r2SCAN+rVV10 gives tBuOH adsorbed on bare anatase TiO2(101) (intact molecule, surface coverage 0.86 nm^-2) a shortest adsorbate–surface O–Ti distance of 2.20 Å, a minimum H···O distance of the O–H···O hydrogen bonds donated by the adsorbate of 2.25 Å, a largest C-O bond length change upon adsorption of 0.033 Å and a largest O-H bond length change upon adsorption of 0.010 Å.
rev-vdW-DF2 gives acetone adsorbed on TiN(111), with a full layer of O in the places of the next N (intact molecule, surface coverage 1.08 nm^-2) (remark: an idealized termination; a bond of the surface opens) a shortest adsorbate–surface O–Ti distance of 1.97 Å.
rev-vdW-DF2 gives SiI3OCH(CH3)2 adsorbed on Si/Ti-terminated C54-TiSi2(131) (axes a < b < c) (remark: an adsorbate has partly split; some starts fell apart, so it may be short-lived) a shortest O-Ti distance (adsorbate O, surface Ti) of 2.07 Å, a shortest Si-Ti distance (adsorbate Si, surface Ti) of 2.78 Å, a shortest I-Si distance (adsorbate I, surface Si) of 2.87 Å, a shortest I-Ti distance (adsorbate I, surface Ti) of 2.71 Å, an adsorbate C–C bond length of 1.51 Å and a carbon–oxygen bond length in the adsorbate of 1.50 Å.